First-principles data

Within RPBE//rev-vdW-DF2, the dissociation of adsorbed SiHCl3 into adsorbed SiHCl2 and Cl on Br-covered, Si-terminated tetragonal WSi2(112) (6.4 Br nm⁻²) (slab cell with a surface area of 1.24 nm²) (remark: not checked against measurements; the surface itself rearranges; the layer rearranges into a higher form than its reference, and a lower one may exist; the layer has a lower arrangement that the search missed) is found to have a surface reaction energy ΔE, each adsorbate in its own cell of 1.64 eV. Within harmonic transition-state theory on rev-vdW-DF2, the reaction MoH2Cp2* → MoHCp2* + H* on Mo(110) precovered with 4.6 H per nm² (1.75 nm² cell) (remark: this method missed its lab check on clean surfaces' barriers; an adsorbate's ring lies on the surface, and has nearly left its metal; may be too fast, as any rise to the separated fragments isn't counted) is found to have a log10 kf(200 °C) in s⁻¹ of 12.2, a log10 kf(300 °C) in s⁻¹ of 12.4 and a log10 kf(400 °C) in s⁻¹ of 12.5.